Simulation summary

1. reaction Mo(N(CH3)2)4* → Mo(N(CH3)2)3* + N(CH3)2* on Si-terminated tetragonal MoSi2(112) precovered with 15.7 Si per nm², 1.65 nm² cell: r2SCAN+rVV10//rev-vdW-DF2 (remark: the same calculation in rev-vdW-DF2 missed its lab check on clean surfaces' barriers; the surface itself rearranges; an adsorbed state may be short-lived; the layer rearranges into a lower form than its reference; the barrier may be too high, as the path starts above the reactants' lowest state; the search may have missed a lower arrangement of the layer; the layer is metastable) reverse activation energy relative to the separately adsorbed products 2.07 eV